Computed values

| crystal | symmetry | system | functional | remark | calculated band gap Eg [eV] |
|---|---|---|---|---|---|
| Ag2CdGeTe3S | P1 | P1 order with 50% unlike pairs | PBEsol | doubtful: the gap is so narrow that the bands may be crossed or inverted | 0.1 |
| alpha-CsReO₄ | - | - | HSE06@PBE | - | 5.9 |
| V₂GaC MAX phase | - | +2% biaxial strain in the (0001) plane | HSE12 | - | 0.0 |
| Fe₆In₂N | Fm-3m | - | HSE06 | - | 0.0 |
| YPd₂Ge₂ | I4/mmm | - | LAK | - | 0.0 |
| BaPd₄O₈ | R-3m | on the lattice of BaNi4O8 | PBEsol+SOC | doubtful: a missing or small moment may come from starting with too little spin, or none | 0.0 |
| C₁₀H₈N₂S₂ | P2₁/c | at 1 GPa | rVV10 | - | 2.5 |
| Ga₇P₄Sb₃ | R3m | - | PBEsol | - | 0.0 |
| K₅PtAgO₂ | P4/mmm | - | PBEsol | - | 0.0 |
| HfSn₄S₈Se₂ | C2/m | - | BEEF-vdW | - | 0.6 |
| Rh₂CoBi | I4/mmm | spins up-up-down | HSE06 | - | 0.0 |
| SiCl₂F₃I | Cmce | - | MS0 | - | 2.8 |
| Hf₂Si | I4/mcm | +1.5% uniaxial strain along [100] | OFR2 | - | 0.0 |
| C₃₀H₃₆Br₂N₂O₄ | P-1 | at 0.5 GPa | HISS | - | 2.7 |
| Nb₂RuIrO₈ | Imm2 | +0.5% biaxial strain in the (001) plane | HSE06 | - | 1.4 |
| BaAuP | P-6m2 | +0.5% uniaxial strain along [0001] | PBEsol | - | 0.0 |